First-principles data

Compound	Symmetry	System	Functional	Result
rock-salt ZrC	Fm-3m	(100) surface	BEEF-vdW, on RPBE's structures	H adsorption energy (BEEF-vdW) -0.47 eV
Bi₄InSe₇	P3̄m1	-	r2SCAN+rVV10	net spin moment 0.0 μ_B/atom
In₂MgN₂	R3̄m	carriers: electrons	DFT-HSE06	smallest principal electron effective mass (HSE06) 0.08 m_0; HSE06 electron effective mass along the heaviest direction 0.16 m_0; assured electron density-of-states effective mass (HSE06) 0.12 m_0; n-type Fermi surface complexity factor Nv*K* from HSE06 1; assured electron complexity factor (HSE06) 1; smallest vertical energy difference, up to 5 eV, between the electron band and the next band near the conduction band edge in HSE06 3.34 eV
Sc2HfN	Immm	(010) surface	r2SCAN+rVV10	vacuum work function 3.0 eV
B₄Mo₃Ti	Amm2	-	DFT-r2SCAN	net spin moment 0.0 μ_B/atom
Ge₄Ni₄Sr₃	Immm	-	RPBE	hydrogen adsorption energy calculated with the RPBE functional -0.48 eV; oxygen adsorption energy calculated with the RPBE functional -0.99 eV; difference in energy of adsorption (H minus O) at the GGA-RPBE level 0.51 eV
Li₂O₆SnTe	P3̄1c	-	DFT-r2SCAN	heat of formation -1.7 eV per atom
K2MgMoO2(PO4)2	P1	(001) surface	DFT-r2SCAN	H₂O adsorption energy at a metal or metalloid cation site -1.46 eV; NH₃ adsorption energy at a metal or metalloid cation site -1.38 eV; adsorption energy difference (H₂O minus NH₃) at a metal or metalloid cation site -0.08 eV
Nb5Si3B	P63/mcm	-	DFT-PBEsol	modulus of rigidity 138 GPa; modulus of elasticity 342 GPa
(6 0 1̄) Ag₄Al₇ surface	C2/m	-	DFT-r2SCAN	γ_surf 0.9 J/m²
(0 1 1) HfS₅Y₂ surface	Pnma	-	band alignment in G0W0 (on r2SCAN's bands)	E_vac − E_VBM at the G0W0 level 5.64 eV; depth of the G0W0 quasiparticle conduction band edge below the vacuum level 3.31 eV
BiBr₆Dy	C2	-	r2SCAN+rVV10	modulus of rigidity 6 GPa; modulus of elasticity 16 GPa
Bi₁₂MoO₂₈Ta₃	P1	-	DFT-HSE06	calculated bandgap 2.1 eV
LiN₃Zr₂	Cmcm	-	DFT-r2SCAN	heat of formation -1.6 eV per atom
Nb₃O₂₄P₆W	R3	-	r2SCAN+rVV10	calculated density 3.55 g cm⁻³; decomposition energy ΔEd (compound minus competing phases) 2 meV per atom; cohesive energy 6.01 eV per atom
(1 1 2) Pd₂Si₄Th₃ surface	C2/m	-	DFT-r2SCAN	γ_surf 1.3 J/m²